[r²SCAN+U] huanghoite (BaCe(CO3)2F): root-mean-square displacement of Ba along one axis at 0 K = 0.043 Å, root-mean-square displacement of Ce along one axis at 0 K = 0.034 Å, root-mean-square displacement of C along one axis at 0 K = 0.052 Å, root-mean-square displacement of O along one axis at 0 K = 0.064 Å, root-mean-square displacement of F along one axis at 0 K = 0.081 Å
[r2SCAN meta-GGA] Sr7Zr(BO3)6 in R-3, rhombohedral: root-mean-square displacement of Sr along one axis at 0 K = 0.043 Å, root-mean-square displacement of Zr along one axis at 0 K = 0.034 Å, root-mean-square displacement of B along one axis at 0 K = 0.054 Å, root-mean-square displacement of O along one axis at 0 K = 0.063 Å
[r2SCAN meta-GGA] Ca2PtGe3 in P6/mmm, hexagonal: root-mean-square displacement of Ca along one axis at 0 K = 0.054 Å, root-mean-square displacement of Pt along one axis at 0 K = 0.033 Å, root-mean-square displacement of Ge along one axis at 0 K = 0.043 Å
[r2SCAN meta-GGA] BaMg2Al2N4 in Cm, monoclinic: root-mean-square displacement of Ba along one axis at 0 K = 0.035 Å, root-mean-square displacement of Mg along one axis at 0 K = 0.049 Å, root-mean-square displacement of Al along one axis at 0 K = 0.043 Å, root-mean-square displacement of N along one axis at 0 K = 0.053 Å
[r2SCAN meta-GGA] NaBa4Ru3O12 in P6_3mc, hexagonal: root-mean-square displacement of Na along one axis at 0 K = 0.054 Å, root-mean-square displacement of Ba along one axis at 0 K = 0.038 Å, root-mean-square displacement of Ru along one axis at 0 K = 0.031 Å, root-mean-square displacement of O along one axis at 0 K = 0.061 Å
[r²SCAN+rVV10] BaC2O4·2H2O in P21/c: root-mean-square displacement of Ba along one axis at 0 K = 0.040 Å, root-mean-square displacement of H along one axis at 0 K = 0.136 Å, root-mean-square displacement of C along one axis at 0 K = 0.057 Å, root-mean-square displacement of O along one axis at 0 K = 0.071 Å
[r²SCAN+U] TiVO3 in R3c, rhombohedral: root-mean-square displacement of Ti along one axis at 0 K = 0.039 Å, root-mean-square displacement of V along one axis at 0 K = 0.038 Å, root-mean-square displacement of O along one axis at 0 K = 0.053 Å
[r2SCAN meta-GGA] BaZnSi3O8 in P-1: root-mean-square displacement of Ba along one axis at 0 K = 0.041 Å, root-mean-square displacement of Zn along one axis at 0 K = 0.043 Å, root-mean-square displacement of Si along one axis at 0 K = 0.042 Å, root-mean-square displacement of O along one axis at 0 K = 0.062 Å
[r2SCAN meta-GGA] Ba2MgF6 in P-3m1: root-mean-square displacement of Ba along one axis at 0 K = 0.037 Å, root-mean-square displacement of Mg along one axis at 0 K = 0.050 Å, root-mean-square displacement of F along one axis at 0 K = 0.066 Å
[r²SCAN+rVV10] K3BiTe3 in P2_13, cubic: root-mean-square displacement of K along one axis at 0 K = 0.068 Å, root-mean-square displacement of Bi along one axis at 0 K = 0.042 Å, root-mean-square displacement of Te along one axis at 0 K = 0.048 Å
[r2SCAN meta-GGA] delafossite CuGaO2 in R-3m: root-mean-square displacement of Cu along one axis at 0 K = 0.047 Å, root-mean-square displacement of Ga along one axis at 0 K = 0.036 Å, root-mean-square displacement of O along one axis at 0 K = 0.050 Å
[r²SCAN+rVV10] Tl2TeS3 in Pnma: root-mean-square displacement of Tl along one axis at 0 K = 0.046 Å, root-mean-square displacement of Te along one axis at 0 K = 0.042 Å, root-mean-square displacement of S along one axis at 0 K = 0.062 Å